Compound & System & Theory & Remark & E$_{seg}$ at the most stable site (reference: most stable site in bulk Rh, negative = bound) [eV] \\
\hline
fcc Rh Σ9 (221)[1$\bar{1}$0] symmetrical tilt grain boundary containing F & with 1.15 solute atoms per square nanometre & DFT-r2SCAN & this method missed its lab check & -1.23 \\